At the r²SCAN+rVV10 level, InCrBr3 in C2/c, monoclinic shows a density ρ of 4.65 g/cm3, an energy above the convex hull of competing phases of 22 meV per atom and a cohesive energy (E_coh) of 3.03 eV atom⁻¹.